Computed values

With r2SCAN+rVV10, we obtain for MnH2S2 (space group C2/m) an electron mass within layers of 0.80 m_e, an electron density of states mass of 5.0 m_e, an effective density of conduction states at 300 K of 2.8e+20 per cm³, a distance to the next conduction band of its spin of 0.07 eV, a hole mass of 0.59 m_e and a hole mass within layers of 0.40 m_e.

Calculations on GdScBr6 (space group C2) with r2SCAN+rVV10 yield an electron mass within layers of 47 m_e, an electron density of states mass of 20 m_e, an effective density of conduction states at 300 K of 2.3e+21 per cm³, a distance to the next conduction band of its spin of 0.00 eV, a distance to the conduction bottom of the other spin of 0.05 eV and a hole mass of 1.6 m_e.

With r2SCAN+rVV10, we obtain for C12H12NaO12Tb (space group C2221) an electron mass within layers of 2.3 m_e, an electron density of states mass of 3.1 m_e, an effective density of conduction states at 300 K of 1.4e+20 per cm³, a distance to the next conduction band of 0.52 eV, a hole mass of 3.1 m_e and a hole mass within layers of 2.0 m_e.

With r2SCAN+rVV10, we obtain for In4(P2S6)3 (space group P21/c) an electron mass within layers of 0.33 m_e, an electron density of states mass of 0.43 m_e, an effective density of conduction states at 300 K of 7.2e+18 per cm³, a distance to the next conduction band of 0.13 eV, a hole mass of 1.2 m_e and a hole mass within layers of 0.84 m_e.